DFT results

compound; space group; system; method; surface energy [J m-2]
Ag2AlBO4(100) slab; I-4; 9.6 Å thick film; PBEsol; 1.37